Task: estimate the HSE result for interstitial-type H defect near the boundary of non-crystalline ZrO2 on non-crystalline Al2O3 (depth of 0.3 Å in amorphous Al2O3 from interface 2, 1 O neighbor(s) in charge state +1, 2 Zr neighbor(s) in charge state -1) (remark: one site in one model; this method missed its lab check; includes rebonding).
Answer: mass-weighted structural difference between the equilibrium geometries in charge states +1 and -1 6.9 amu^½ Å

Q: What does ωB97M-V/SMD//B3LYP-D4 give for the aqueous In(OH)2(H2O)-AsH2 + HF reaction (In–As cleavage, InAs cluster model) (no extra explicit waters, [etchant] = 1 mol/L, route where the incoming group first coordinates the metal) (remark: this method missed its lab check; the metal has fewer neighbors than in many solids, so may react far more easily than its film; the metal may hold too few waters; ωB97M-V's barriers on metals are below measured ones)?
A: The Gibbs free energy of activation ΔG‡ at 25 °C for the greatest climb from the reactants or any previously reached minimum (whether or not on the path) is 118.8 kJ/mol and the log10 of the pseudo-first-order Eyring rate constant per bond in s⁻¹ at 25 °C and 1 mol/L etchant is -8.0.

Q: What does ωB97M-V//r²SCAN+rVV10 give for the reaction Zn* + 2 F* + H(Me2amd)(g) → ZnF(Me2amd)(g) + HF(g) (Me2amd = N,N'-dimethylacetamidinate) at the added Zn atom (originally bonded to 5 F) on ZnF2(110) with one added ZnF2 unit (1.65 nm² cell) (remark: r2SCAN+rVV10 missed its lab check on which materials etch)?
A: The energy of the overall reaction per atom removed is 2.27 eV.

Q: What does RPBE//rev-vdW-DF2 give for adsorbed HCOOH splitting into adsorbed HCO and OH on Ir(111) predosed with 1.2 (EtCp) per nm² (periodic surface cell of 1.61 square nanometres)?
A: The E_TS − E(separately adsorbed products) is 0.27 eV.

Q: What does transition-state theory with Eckart tunneling on r²SCAN-D4//ωB97X-D3(BJ) give for the gas-phase ligand exchange Ga(CH3)3 + Si(CH3)3(N(CH3)2) → Ga(N(CH3)2)(CH3)2 + Si(CH3)4 (remark: not checked against measurements)?
A: The log10 of the high-pressure-limit rate constant (cm³ molecule⁻¹ s⁻¹) at 100 °C is -32.9, the log10 of the high-pressure-limit rate constant (cm³ molecule⁻¹ s⁻¹) at 200 °C is -29.6, the log10 of the high-pressure-limit rate constant (cm³ molecule⁻¹ s⁻¹) at 300 °C is -27.4 and the log10 of the high-pressure-limit rate constant (cm³ molecule⁻¹ s⁻¹) at 400 °C is -25.8.

Q: What does r²SCAN with semicore states give for a Ga atom (bonded to 4 O at 1.82 to 1.91 Å) in amorphous mixed oxide of indium, gallium and zinc in the atomic proportions 1:2:1 (pristine structure from quench run 8) (remark: such values missed their lab check; a learned potential made the glass; the sign means little, as η is near 1)?
A: The nuclear quadrupole coupling constant C_Q of ⁷¹Ga is -10.8 MHz.

Q: What does HSE06 on r²SCAN geometries give for an O atom (bonded to 2 In, 1 Ga and 1 Zn; 3.91 Å from the defect) at interstitial H (charge +1; as a hydroxyl; nearest metals Zn at 2.4 Å, Zn at 2.5 Å, Zn at 2.7 Å, Zn at 2.8 Å and Ga at 3.1 Å) in amorphous mixed oxide of indium, gallium and zinc in the atomic proportions 3:1:2 (remark: such values missed their lab check; a learned potential made the glass; the sign means little, as η is near 1)?
A: The C_Q(¹⁷O) is -3.33 MHz.

Task: estimate the r²SCAN result for interstitial O in VSi2 (P6222) (most stable site, O next to 2 Si and 2 V).
Answer: shortest O-Si interatomic distance 1.69 angstrom, shortest O-V interatomic distance 1.96 angstrom and d(O–nearest ideal Si site) 1.34 angstrom

Q: What does HSE06 ΔSCF on r²SCAN+rVV10 geometries give for an O atom (bonded to C, and to 2 Cu of the surface) of intact adsorbed Mo(CO)6 on clean Cu2O(111) surface (adsorbate coverage of 0.81 per nm²) (remark: its lab check passed, but had no case like this; another termination may be more stable; the surface is metastable, as it has a lower form; partly dissociated, with a bond stretched by over 18%; includes a rearrangement of the slab; a bond of the surface opens; less sure, as electrons probably drifted into a level that the hole pulls down)?
A: The binding energy E_b of the oxygen 1s level with respect to the vacuum level of the surface without adsorbates (calibrated to one measured line) is 536.56 eV and the ΔBE(O 1s) vs. the substrate peak is 0.89 eV.

Task: estimate the LAK on r²SCAN geometries result for thallium-doped 4H-SiC (P6_3mc) with [Tl_C] = 7.6×10²⁰ cm⁻³ (1.56% of that sublattice) (neutral impurity under periodic boundary conditions, hexagonal-layer site surrounded by 4 Si, site-symmetry group 3m, cell held at the undoped r2SCAN lattice, without spin-orbit coupling) (remark: not checked against measurements; another form is close in energy, and other methods may prefer it).
Answer: shift of the valence band maximum on doping, referenced to the host atomic cores -0.113 eV, remaining spectral weight at the top of the valence band 86 %, proportion of the VBM wavefunction residing on Tl 0.6 %, energy of the minority-spin valence band edge relative to the majority-spin edge 0.012 eV, shift of the conduction band minimum on doping, referenced to the host atomic cores -0.006 eV and conduction-band-edge spectral weight after doping 93 %

Q: What does r²SCAN+rVV10 give for a freestanding (001)-oriented monoclinic Hf0.5Zr0.5O2 (P21/c) thin film with a thickness of 6 cation layers (Hf and Zr in alternate planes, 2×1 cell, bare, doped with 1 Ta for Hf and 1 N for O per 53 Å² cell, dopants in the second cation layer at the face with the lower vacuum level before doping) (remark: not checked against measurements)?
A: The solution energy, taking up monoclinic TaON and giving off monoclinic HfO2 is 0.426 eV per Ta and the change in the vacuum-level step ΔE_vac due to doping (high-E_vac minus low-E_vac surface, labeled before doping) is 0.21 eV.

Task: estimate the RPBE//r²SCAN+rVV10 result for the reaction Cu(PEt3)* + PEt3(g) → Cu(PEt3)2* at a top Cu atom (originally bonded to 3 Cl) on (110) CuCl (in-plane supercell area: 1.60 nm2) (remark: not checked against measurements; the whole slab distorted, so it may not be the real surface).
Answer: reaction energy of the ligand uptake step -0.15 eV

Q: What does HISS give for a Sb–S defect pair (SbSi–SSi) in Si (spin state with total moment 0 μB for defect charge +1 and 1 μB for defect charge 0) (remark: it has rearranged away from the named sites; depends on the cell's size)?
A: The generalised configuration coordinate offset ΔQ between the +1 and 0 charge states is 0.49 amu^½ Å and the largest single-atom relaxation between charge states +1 and 0 is 0.05 angstrom.

Task: estimate the r²SCAN result for an ordered alloy formed by replacing 1 out of every 4 Al atoms with Y in AlN (P63mc) (wurtzite, charge-neutral Al3YN4 cell, space group P3m1, Y occupying entire (0001) planes, (10-10)[-12-10] shear with all other stress components relaxed) (remark: the cell distorts with no load, and only one orientation of that was followed; a plane has slipped, so the cell is no longer wurtzite).
Answer: length of the most stretched Al–N bond at 17.5% shear strain 2.054 angstrom, length of the most stretched Al–N bond at 21% shear strain 2.061 angstrom and length of the most stretched Al–N bond at 24.5% shear strain 2.061 angstrom

Task: estimate the HSE06 on r²SCAN+rVV10 geometries result for antipolar orthorhombic (Pbca) ZrO2 with Nd on 6.25% of the cation sites and compensating vacancies on 1.56% of the O sites (clamped to the polar phase's (001) plane at -2% biaxial strain, in its own lowest orientation, one quasi-random Zr30Nd2O63 cell) (remark: not checked against measurements; 4f levels left out).
Answer: theoretical band gap (counting any defect levels) 5.0 eV

Q: What does HSE give for Cu substituting for Ti (CuTi) in tetragonal SrTiO3 (I4/mcm) (spin state with total moment 2 μB for defect charge -1 and 1 μB for defect charge -2) (remark: depends on the cell's size; may include a distortion of the host itself; such energies were too low in their lab check)?
A: The E_em for electron capture at q = -1 (vertical, if radiative) is 1.10 eV, the vertical photoionisation energy for electron release from charge state -2 is 3.07 eV, the vertical emission energy for radiative capture of a hole by the defect in charge state -2 is 0.29 eV and the Franck-Condon photoionization energy for hole release from charge -1 is 2.26 eV.

Task: estimate the harmonic transition-state theory on rev-vdW-DF2 result for *CH3CH2CH → *CH3CH2C + *H on the Si/Ti-terminated Ti5Si3(0001) facet (remark: this method missed its lab check on barriers; the program warned about an electronic state).
Answer: log10(k_f/s⁻¹) at 200 °C 9.0, log10(k_f/s⁻¹) at 300 °C 9.7, log10(k_f/s⁻¹) at 400 °C 10.1 and log₁₀(k_−1/s⁻¹), reverse step, per site with θ = 1 for each reacting adsorbate, T = 300 °C -0.3

Q: What does r²SCAN-D4//ωB97X-D3(BJ) (ωB97X-V for some structures) give for an intermediate of the gas-phase ligand exchange MoO2(acac)2 + SiH3N(CH3)2 → MoO2(N(CH3)2)(acac) + SiH3OC(CH3)(CHC(CH3)(O)) (singlet, with both the old and the new bonds; acac: acetylacetonate) (remark: not checked against measurements)?
A: The enthalpy relative to the separated reactants at 298 K is -2.0 kJ/mol.

Task: estimate the HSE06+D3(BJ)//r²SCAN+rVV10 result for a 4-atom Cu cluster on the bare, p(2×2)-reconstructed Ge(100) surface with buckled dimers (most stable configuration found, no reaction with the surface) (remark: the same calculation in r2SCAN+rVV10 missed its lab check; an atom lies within the surface; includes the cost of raising sunken adatoms to the surface).
Answer: average adatom–adatom binding energy per atom of the cluster, isolated-adatom reference (positive = attractive) 0.10 eV

Q: What does PBEsol + non-self-consistent spin-orbit coupling on rescaled r²SCAN geometries give for a free-standing 0.21 nm thick (01-12) film of Pt2Al3 (P-3m1) (3 atomic layers, 300 K, current along [2-1-10]) (remark: not checked against measurements; very sensitive to the Fermi level)?
A: The width-normalized ballistic conductance at ΔE_F = -0.2 eV is 2.91 G₀/nm, the width-normalized ballistic conductance at ΔE_F = -0.1 eV is 1.67 G₀/nm, the width-normalized ballistic conductance at ΔE_F = +0.1 eV is 3.09 G₀/nm and the width-normalized ballistic conductance at ΔE_F = +0.2 eV is 4.04 G₀/nm.

Q: What does GGA-PBEsol give for antipolar orthorhombic (Pbca) HfO2 with Sc on 6.25% of the cation sites and W on 3.12% of the cation sites (stress-free, one quasi-random Hf29Sc2WO64 cell) (remark: not checked against measurements)?
A: The smallest pseudocubic lattice constant is 4.982 angstrom, the intermediate pseudocubic lattice constant is 5.040 angstrom and the long-axis lattice parameter of the pseudocubic cell is 5.210 angstrom.

Q: What does r²SCAN give for a Ga atom (with a share of the trapped electrons; neighbours O at 1.89, 1.92 and 1.94 Å; nearest metal In at 2.60 Å; 1.66 Å from the defect) at an O vacancy with one H 2.1 Å away (charge -1; as H on metal; the missing O was bonded to 3 Ga; the metals nearest to the vacant site are Ga at 1.7 Å, In at 1.7 Å, Ga at 2.7 Å, Ga at 3.3 Å and Ga at 3.4 Å) in amorphous ternary oxide containing indium and gallium in a mole ratio of 1 to 1 (remark: a learned potential made the glass; metals trap two of the electrons, and in HSE06 such forms are almost never as stable as charge +1; includes a lasting rearrangement of the glass)?
A: The number of s electrons gained within the atom's sphere on introducing the defect is 0.11.

Q: What does HISS give for a P–P defect pair (PSi–PSi) in alpha-quartz SiO2 (P3221) (spin state with total moment 1 μB for defect charge -1 and 0 μB for defect charge -2, metastable form of the defect at charge -2) (remark: one charge is never the lowest (negative U); it has rearranged away from the named sites; such values missed their lab check)?
A: The vertical photoionisation energy for electron release from charge state -2 is 4.15 eV and the vertical emission energy for radiative capture of a hole by the defect in charge state -2 is 4.83 eV.

Q: What does HSE give for an interstitial Fe atom (Fe_i) in rhombohedral Bi2Te3 (remark: a lower state may be missing; a further charge may be stable; this method missed its lab check)?
A: The q_max (stable charge states) is 2 e and the lowest stable defect charge state is 0.00 e.